Simulation summary

With TM, we obtain for a neutral Ir vacancy defect (Vac_Ir) in tetragonal Ga₄ZnIr in No. 140 (24-atom cell) a density of states within about 0.4 eV of the Fermi energy of 0.400 states/eV per atom. With PBEsol, we obtain for the monoclinic Ga₃Co₇(110) surface in No. 12 (7.6 Å film) an electron work function of 4.66 eV. With HSE06, we obtain for the monoclinic SrTeO₄(001) surface in No. 15 (4.1 Å film) an ionization potential (IP) of 6.89 eV. With PBEsol, we obtain for monoclinic Cu₂Na₂Rb₂SbP in No. 6 (remark: doubtful: the cell and its end members may not have kept one structure) a mixing energy relative to RbNaCuP and RbNaCuSb in the P21/m structure of 2.411 meV/atom. With r2SCAN+rVV10, we obtain for the trigonal NiSrTeO₆(112̄0) surface in No. 149 (7.5 Å film) (remark: doubtful: the cells may be in different spin or electronic states, so their differences needn't come from the stated change) an ionization potential (IP) of 6.31 eV. With HSE06, we obtain for the trigonal Pb₂MgSe₃(101̄0) surface in No. 164 (10.8 Å film) a CBM depth below vacuum of 3.59 eV. With PBEsol, we obtain for a slab model of the (100) surface of IrFeB (about 8 Å thick (on the ordered crystal's own axes), with Mn for the outermost Fe) a magnetic moment of 0.91 μ_B/atom. With r2SCAN+rVV10, we obtain for substitutional S on the Se site (S_Se) in a sheet of CrSeBr (1 in 12) a cell spin magnetic moment of 36 Bohr magnetons and a largest local magnetic moment (spin contribution) of 3.030 Bohr magnetons.